With PET-MAD-S 1.6 (machine-learned potential), we obtain for CsSnCl2Br (Cm, #8) a frequency of the lowest Γ-point optical mode (negative values denote imaginary frequencies) of 13.02 cm⁻¹.